Computed values

[DD-RSH-CAM] zincblende GaAs (F-43m), substitutional Cd impurity at the Ga site (CdGa) (remark: this method missed its lab check): maximum stable charge state = 0.00 e, lowest stable charge state = -1 e
[DFT-PBEsol] β-Si3N4(0001) with surface densities of 6.0 nm⁻² for NH2 and 6.0 nm⁻² for NH, band of the twist of SiH2 bonded to I and N (mixed with the bend of NH bonded to two Si; skeletal bend at SiH2 bonded to I and N; one mode per cell) at the reacting site after the step N-H* + SiH2I2 → N-SiH2I* + HI, 1.5 nm² cell (remark: such values missed their lab check in r2SCAN+rVV10; the product may have lower forms): ω_harm = 792 cm^-1
[B3LYP-D4/C-PCM] the third transition state in the aqueous cleavage of the Si-N bond of Si(NH2)(OH)2-NH2 (a cluster model of silicon nitride) by water, 3 further explicit waters, in pure water, associative path; at this point: 2 H transfers: interatomic distance r(Si-N) for the bond to the departing group = 1.961 Å, imaginary-mode frequency ν_i (magnitude) = 876 cm^-1
[LAK on r²SCAN geometries] a-InGaZnO4, O atom (bonded to 1 In, 2 Ga and 1 Zn; 2.72 Å from the defect) at an O vacancy (charge 0; the missing O was bonded to 2 Ga and 1 Zn; nearest metals Ga at 1.6 Å, Ga at 1.6 Å, Zn at 2.0 Å, Zn at 3.8 Å and In at 3.8 Å) (remark: such values missed their lab check; a learned potential made the glass): ¹⁷O C_Q = 3.67 MHz
[optB88-vdW on rev-vdW-DF2 geometries] bare Ru(0001) surface, ordered monolayer of the phosphonic acid C12H24F3O3P (R-PO(OH)2 → RPO3H* + ½ H2, R = 12,12,12-trifluorododecyl), 4.54 molecules per nm², 2 per cell (remark: this kind of calculation missed its lab check; such changes were mostly too negative; noisy by about 0.05 eV): ΔΦ = -1.15 eV
[PBEsol + defect scattering theory] Al3Y (P63/mmc), interstitial Al (Al_i) (remark: not checked against measurements; another form has nearly the same energy): direction-averaged residual resistivity per atomic percent in the dilute limit = 20.5 μΩ cm per at.%
[scalar-relativistic CCSD(T)] isolated system of one neutral sulfur atom and one neutral hafnium atom, lowest electronic state found, head-on collision, by centre-of-mass energy (remark: not checked against measurements; lacks spin-orbit coupling, which matters here): distance of closest approach at 1 eV = 1.662 Å, distance of closest approach at 3 eV = 1.617 Å, distance of closest approach at 10 eV = 1.500 Å, distance of closest approach at 30 eV = 1.315 Å, distance of closest approach at 300 eV = 0.810 Å
[CCSD(T)//ωB97X-D3(BJ)] gas-phase dissociative ionization e⁻ + SnH3(SMe) → SnH2(SMe)⁺ + H + 2 e⁻ (remark: not checked against measurements): thermochemical threshold at 0 K = 10.12 eV
[r²SCAN-D4//ωB97X-D3(BJ)] gas-phase dissociative ionization e⁻ + HfCp2Br2 → HfCpBr2⁺ + Cp + 2 e⁻ (remark: not checked against measurements): thermochemical threshold at 0 K = 10.46 eV
[HSE06 on r²SCAN geometries] a-Ga-Zn-O (cation ratio Ga:Zn = 1:1), O atom (neighbours Ga at 1.78 Å (which has 3 O), Ga at 1.82 Å (4 O); 2.78 Å from the defect) at an O vacancy holding two H (charge +1; as H2; the missing O was bonded to 2 Ga and 2 Zn; nearest metals Ga at 1.9 Å, Zn at 2.4 Å, Zn at 3.0 Å, Zn at 3.0 Å and Ga at 3.1 Å) (remark: not checked against measurements; a learned potential made the glass; this form is never the stable one in HSE06): oxygen-17 isotropic hyperfine coupling (HFC) = -49.1 MHz, principal value of A(¹⁷O) with the smallest magnitude = -39.2 MHz, principal ¹⁷O HFCC (middle in magnitude) = -39.4 MHz, largest-magnitude principal component of the oxygen-17 hyperfine interaction = -68.7 MHz
[DFT-r2SCAN] monoclinic (P21/c) Hf0.5Zr0.5O2 with Ce on 6.25% of the cation sites, clamped to the polar phase's (001) plane at +3% biaxial strain, in its own lowest orientation, one quasi-random Hf15Zr15Ce2O64 cell (remark: not checked against measurements): ε_r^S (static, mean) = 20.3, clamped static ε_⊥ with the long axis and the twofold axis in-plane = 22.3, average high-frequency dielectric constant ε_∞ = 4.81, minimum principal value of the static relative permittivity tensor at fixed strain = 17.4, second-largest principal static permittivity at constant strain = 21.2, highest principal static relative permittivity at constant strain = 22.4
[RPBE] V_O near the SiO2/Si0.75Ge0.25(001) interface, Si0.75Ge0.25 strained to Si, 0.1 Å into the amorphous SiO2 from interface 1, total charge 0, reaction: Si-Si + H2 → Si-H + H-Si (remark: one path at one site in one model; not checked against measurements): forward energy barrier = 2.18 eV, activation energy of the reverse reaction = 2.44 eV, energy of reaction (final minus initial state) = -0.26 eV
[scalar-relativistic r²SCAN] an isolated pair of neutral La and Bi atoms, lowest electronic state found: ε_HOMO(R = 2.6 Å) = -3.71 eV
[r²SCAN-D4//ωB97X-D3(BJ)] the gas-phase dissociative electron attachment e⁻ + Rh(MeCp)(CO) → Rh(CO) + MeCp⁻ (remark: not checked against measurements; a ground state's spin is unsure): thermochemical threshold at 0 K = 1.53 eV
[PBE0-D3(BJ) on r²SCAN+rVV10 geometries] FSG dielectric (SiOF) with [F] = 7 at.% (Si36F8O68), one N2 molecule (remark: not checked against measurements; the glass is a bond-switching model): activation energy for permeation, from the gas phase to the top of the easiest path through the glass (median of 5 cells) = 0.62 eV, median diffusion activation energy E_D (5 cells, maximum along the most favourable pathway through the glass, measured from the most stable site) = 0.86 eV
[RPBE on rescaled rev-vdW-DF2 geometries] O out-diffusion at the Ir(111) surface, the most weakly bound atom of an adsorbed layer of 10.3 O atoms/nm² (6 per cell), with the others left on the surface, from its most stable site 2.15 to 4.3 Å deep to that up to 2.15 Å deep (remark: not checked against measurements): effective barrier for the overall process, ZPE not included = 1.93 eV
[ωB97M-V//ωB97X-D3(BJ)] dissociative electron attachment to gas-phase RhF yielding F⁻ and Rh (remark: not checked against measurements; a ground state's spin is unsure; an atom's spin-orbit lowering may be too small): thermochemical threshold at 0 K = 0.90 eV
[r²SCAN + SOC] Zr5NiSb3 (P63/mcm), r2SCAN structure: resistivity–mean free path product for transport along a, constant-λ approximation = 34.9 ×10⁻¹⁶ Ω m², resistivity–mean free path product for transport along c, constant-λ approximation = 9.55 ×10⁻¹⁶ Ω m², ratio λ/⟨σ⟩ of mean free path to direction-averaged conductivity (constant λ) = 18.5 ×10⁻¹⁶ Ω m²
[transition-state theory on r²SCAN+rVV10] non-crystalline Al2O3 with 7.2 surface OH groups per square nanometer, MoOCl4 adsorbed on a full inhibitor layer of aniline (bound by aniline + OH* → C6H6N* + H2O; 4.5 per nm²), less one molecule per cell,, 1.11 nm² cell, gas at 10 Pa (remark: not checked against measurements; one patch of a glass that a learned potential made; the slab has a lower form; with estimated vibrations): log10 of the fractional coverage of physisorbed or chemisorbed intact molecules in equilibrium with the gas at 400 °C, not counting reactions = -4.4
[ωB97M-V/SMD//B3LYP-D4] the aqueous cleavage of the Si-N bond of Si(OH)3-NH2 (a cluster model of silicon nitride) by HF with H3PO4, 3 further explicit waters, etchant at 1 mol/L, its parts already together, associative path (remark: this method missed its lab check): electronic energy of the pre-reaction complex with respect to the separated reactants = -75.3 kJ/mol, ΔE_el(separated reactants → TS1, Si–F formation + H transfer) = -70.1 kJ/mol, electronic energy of INT (adduct) relative to infinitely separated reactants = -129.7 kJ/mol, E_el(TS2, Si–N cleavage) − E_el(separated reactants) = -89.6 kJ/mol, electronic energy of the post-reaction complex with respect to the separated reactants = -158.8 kJ/mol
[DFT-r2SCAN] t-HfO2, substitutional K impurity at the Hf site (KHf) (remark: this charge state isn't settled): nearest-neighbour distance d_NN of K (neighbour: O), charge -1 = 2.29 Å, off-center displacement of K (charge state -1) = 0.30 Å, nearest-neighbour distance d_NN of K (neighbour: O), charge -2 = 2.44 Å, off-center displacement of K (charge state -2) = 0.06 Å, nearest-neighbour distance d_NN of K (neighbour: O), charge -3 = 2.45 Å, off-center displacement of K (charge state -3) = 0.00 Å
[transition-state theory on ωB97M-V//PBE0-D3(BJ)] gas-phase reaction HfCl3(NHEt) → HfCl3(NH2) + C2H4 (remark: not checked against measurements): log10 of the first-order rate coefficient at the high-pressure limit, in s⁻¹, at 200 °C = -21.2, log10 of the first-order rate coefficient at the high-pressure limit, in s⁻¹, at 300 °C = -15.0, log10 of the first-order rate coefficient at the high-pressure limit, in s⁻¹, at 400 °C = -10.7
[r²SCAN+rVV10] H-covered 4H-SiC(0001) with bilayer steps, band of the bend of CH bonded to three Si (4 modes per cell) at the reacting site before the step H* + H* → H2(g) (at two neighbouring atoms of a step's edge (C-H and C-H); with very narrow terraces), 2.6 nm² cell: minimum harmonic wavenumber among the band's modes = 947 cm^-1, max. harmonic freq. in the band = 983 cm^-1, harmonic IR band position for out-of-plane polarization = 983 cm^-1, harmonic vibrational frequency (E ∥ surface) = 955 cm^-1
[harmonic transition-state theory on RPBE//rev-vdW-DF2] surface reaction SiClCH2CHCH2_ads → CH2CHCH2_ads + SiCl_ads at the Ni/Si-terminated (111) surface of NiSi (remark: the surface itself rearranges): log10(k_1/s⁻¹), forward step, T = 200 °C = 3.9, log10(k_1/s⁻¹), forward step, T = 300 °C = 5.7, log10(k_1/s⁻¹), forward step, T = 400 °C = 6.9